{"formula": "a bilayer of MoSSe (S-Mo-Se from the bottom) on MoSSe (Se-Mo-S from the bottom) in AbA BcB stacking", "case": "at +4% biaxial strain, sites lettered from the bottom, anions in capitals", "xc": "HSE06-D3(BJ) on r2SCAN+rVV10 geometries", "remark": "not checked against measurements", "change in electrostatic potential from the bottom vacuum to the top vacuum [mV]": -69.7}
{"formula": "AbbA BccB-stacked GaSe-type Ga2SeTe bilayer, upper layer Te-Ga-Ga-Se and lower layer Se-Ga-Ga-Te from the bottom", "case": "stacking notation starts at the bottom, capitals mark anions", "xc": "optB86b-vdW", "remark": "not checked against measurements", "change in electrostatic potential from the bottom vacuum to the top vacuum [mV]": -36.5, "interlayer shear mode frequency in the rigid-layer approximation [1/cm]": 13.1, "interlayer breathing frequency ωLB in the rigid-layer model [1/cm]": 22.9, "average electrostatic potential at the top-layer atoms relative to the bottom-layer atoms [mV]": -37.7}
{"formula": "4 layers of GaSe stacked AbbA BccB CbbC BaaB (anion sites in capitals)", "case": "stacking notation starts at the bottom, capitals mark anions", "xc": "HSE06-D3(BJ) on r2SCAN+rVV10 geometries", "remark": "not checked against measurements", "change in electrostatic potential from the bottom vacuum to the top vacuum [mV]": -30.5, "P_2D (out of plane, positive upward) [pC/m]": -0.270}
{"formula": "AbA BcB-stacked Janus bilayer WSSe (Se-W-S/S-W-Se)", "case": "+4% in-plane biaxial strain, sites labeled bottom to top, uppercase for anions and lowercase for cations", "xc": "rev-vdW-DF2", "remark": "not checked against measurements", "change in electrostatic potential from the bottom vacuum to the top vacuum [mV]": -83.9, "interlayer shear mode frequency in the rigid-layer approximation [1/cm]": 17.1, "interlayer breathing frequency ωLB in the rigid-layer model [1/cm]": 29.0, "energy spacing between the highest and second-highest valence bands at K [meV]": 90, "average electrostatic potential at the top-layer atoms relative to the bottom-layer atoms [mV]": -84.1}
{"formula": "a bilayer of BiTeI (Te-Bi-I from the bottom) in AbC CaB stacking", "case": "sites lettered from the bottom, anions in capitals", "xc": "rev-vdW-DF2", "remark": "not checked against measurements", "change in electrostatic potential from the bottom vacuum to the top vacuum [mV]": -720.6}
{"formula": "antiparallel CdI2 homobilayer with the stacking sequence AbC AcB", "case": "stacking notation starts at the bottom, capitals mark anions", "xc": "rev-vdW-DF2", "remark": "not checked against measurements", "change in electrostatic potential from the bottom vacuum to the top vacuum [mV]": 8.1, "interlayer shear mode frequency in the rigid-layer approximation [1/cm]": 11.9, "interlayer breathing frequency ωLB in the rigid-layer model [1/cm]": 22.5, "average electrostatic potential at the top-layer atoms relative to the bottom-layer atoms [mV]": 9.4}
{"formula": "bilayer of GaSe-type GaInSe2 (Se-Ga-In-Se from the bottom) on SnSe2 midway between AbC AbbA and AbC BccB stacking", "case": "bottom-up stacking notation, uppercase anions, strained into a commensurate 1×1 cell", "xc": "HSE06-D3(BJ) on r2SCAN+rVV10 geometries", "remark": "not checked against measurements", "change in electrostatic potential from the bottom vacuum to the top vacuum [mV]": -235.1}
{"formula": "a bilayer of HfSSe (Se-Hf-S from the bottom) on HfSe2 in AbC BaC stacking", "case": "sites lettered from the bottom, anions in capitals, strained to a common lattice", "xc": "optB86b-vdW", "remark": "not checked against measurements", "change in electrostatic potential from the bottom vacuum to the top vacuum [mV]": -55.0, "interlayer shear mode frequency in the rigid-layer approximation [1/cm]": 12.1, "interlayer breathing frequency ωLB in the rigid-layer model [1/cm]": 27.8}
{"formula": "a bilayer of GaSe-type In2SSe (S-In-In-Se from the bottom) on InSe in AbbA CbbC stacking", "case": "sites lettered from the bottom, anions in capitals, strained to a common lattice", "xc": "HSE06-D3(BJ) on r2SCAN+rVV10 geometries", "remark": "not checked against measurements", "change in electrostatic potential from the bottom vacuum to the top vacuum [mV]": 156.6}
{"formula": "bilayer of GaSe-type GaInS2 (S-In-Ga-S from the bottom) on ZrS2 midway between AbC AccA and AbC BaaB stacking", "case": "bottom-up stacking notation, uppercase anions, strained into a commensurate 1×1 cell", "xc": "HSE06-D3(BJ) on r2SCAN+rVV10 geometries", "remark": "not checked against measurements", "change in electrostatic potential from the bottom vacuum to the top vacuum [mV]": 433.4}
{"formula": "a bilayer of HfSSe (S-Hf-Se from the bottom) in AbC AcB stacking", "case": "sites lettered from the bottom, anions in capitals", "xc": "rev-vdW-DF2", "remark": "not checked against measurements", "change in electrostatic potential from the bottom vacuum to the top vacuum [mV]": 30.0, "interlayer shear mode frequency in the rigid-layer approximation [1/cm]": 11.9, "interlayer breathing frequency ωLB in the rigid-layer model [1/cm]": 28.2}